Computed values

| crystal | system | theory | remark | CBM depth below vacuum [eV] |
|---|---|---|---|---|
| AlI3 | sheet, +3% biaxial strain in its plane | r²SCAN | - | 3.7 |
| PtHfS2Se2 | 2D sheet | PBE0@PBE | doubtful | 4.3 |